Computed values

Crystal & System & Theory & Remark & C_Q(⁷¹Ga) [MHz] \\
\hline
a-InGaZnO4 (low density, 5.24 g/cc) & Ga atom (bonded to 4 O at 1.81 to 1.86 Å) (the higher in coupling of 2 such), defect-free, quenched sample 8 & r2SCAN with semicore states & such values missed their lab check; a learned potential made the glass & 19.4 \\